Computed values

When the reaction MoCl5 → MoCl4* + Cl* at a full inhibitor layer of aniline (bound by aniline → C6H6N* + ½ H2; 4.3 per nm²) on bare NiAl(110) (0.92 nm² cell) is calculated with optB88-vdW//r2SCAN+rVV10 (remark: not checked against measurements; the inhibitors move aside, over an unknown barrier; the top may be a constrained point on the way into the layer), the transition-state energy (relative to the separated reactants) is 1.35 eV.